Calculated properties

Task: estimate the r²SCAN with HSE06 band edges result for the Kᵢ defect in B-Nb₂O₅ (remark: a lower state may be missing; a further charge may be stable).
Answer: highest stable charge q 1 e and minimum stable charge q_min 0.00 e

Q: What does RPBE on rescaled r²SCAN geometries give for H at a vacancy trap on the Si sublattice of NiSi₂ in Fm3̄m (H coordinated by 1 Ni and 1 Si) (remark: not checked against measurements)?
A: The vacancy trapping energy of interstitial hydrogen neglecting zero-point energy (positive when trapping is favorable) is 1.18 eV and the H–vacancy binding energy (relative to interstitial H, positive for attraction, with r2SCAN ZPE correction) is 1.13 eV.